Compound & Space group & Case & Method & Mean-field Curie temperature by linear response [K] \\
\hline
Rh$_2$FeAl & Fm$\bar{3}$m & transition: Curie & PBE linear response, mean field & 685 \\